Calculated properties

## Ta₂VN₃ [P3]
PBE results
ΔH_f: -1.10 eV atom⁻¹

## Hg₃Se₂Te [Imm2], (0 1 0) surface plane, 20.4 Å slab
PBE results
average nearest-neighbor distance: 2.708 Å
separation of the film's two opposite outermost atomic planes: 18.55 Å
minimum interatomic distance: 2.657 Å

## 4H-SnS₂, two-dimensional (2D) nanosheet, 1-layer
PBE+D3 results
remark: doubtful: it includes the strain energy of another functional's geometry
ΔH_f: -0.41 eV atom⁻¹

## IrNi₂Au [Pmmm]
PBE results
DOS within ~0.2 eV of E_F: 1.398 states/eV per atom
average Fermi velocity: 2.200 10⁵ m/s
degree of spin polarisation around E_F: -8.06 %
maximum spin magnetic moment on a single atom: 0.428 μ_B